Computed values

A Cl atom (bonded to Ta) of intact adsorbed TaCl5 on bare Co(0001) surface (coverage 1.19 × 10¹⁴ cm⁻²) was studied in r²SCAN ΔSCF on r²SCAN+rVV10 geometries (remark: not checked against measurements), where its initial-state part of the Cl 2p3/2 shift (relative to Cl bonded to Ta in gaseous TaCl5, a mean over 5 such atoms, after adding the adsorbate-free surface's work function) equals -1.18 eV.